{"formula": "TiN (titanium mononitride)", "sg": "No. 225", "case": "randomly distributed substitutional H on N sites, 5.8 per 100 lattice sites, or 12% of the N sites", "xc": "DFT-PBEsol", "typical H–H nearest-neighbor distance [Å]": 2.99, "typical distance d(H–N) to the closest N atom [Å]": 2.93, "typical distance d(H–Ti) to the closest Ti atom [Å]": 2.07, "typical N–N nearest-neighbor distance [Å]": 2.96, "typical distance d(N–Ti) to the closest Ti atom [Å]": 2.06, "typical Ti–Ti nearest-neighbor distance [Å]": 2.90}